ordered Zr₀.₅Ti₀.₅MoC₂ (C2/m, #12), (010) surface, 6.2 Å film by r²SCAN (remark: doubtful: it includes the strain energy of another functional's geometry) → surface energy per unit area 2.95 J/m2
Pd₃Ti₃Ge₂Si (P6̄2m, #189), (101̄0) surface, 11.3 Å film by r²SCAN → surface energy per unit area 2.10 J/m2
ordered GaP₀.₈Sb₀.₂ (Cm, #8), (010) surface, 7.9 Å film by r²SCAN+SOC (remark: doubtful: it includes the strain energy of another functional's geometry) → surface energy per unit area 0.75 J/m2
HgBaAsF (P4/nmm, #129), (100) surface, 4.4 Å film by SevenNet-0 (machine-learned potential) → surface energy per unit area 0.32 J/m2
BaIr8P4 (I4/m), (110) surface, 22.0 Å film by HSE (remark: doubtful: it includes the strain energy of another functional's geometry) → surface energy per unit area 1.95 J/m2
Ti5In (Cmmm), (010) surface, 12.5 Å film by r²SCAN → surface energy per unit area 2.22 J/m2
ZnRh₄Zr₂Sc (R3̄m, #166), (112̄0) surface, 6.7 Å film by PET-MAD-S 1.6 (machine-learned potential) → surface energy per unit area 1.79 J/m2
Mn₄CrNb₅ (P4/mmm, #123), (101) surface, 11.9 Å film by HSEsol (remark: doubtful: it includes the strain energy of another functional's geometry) → surface energy per unit area 1.95 J/m2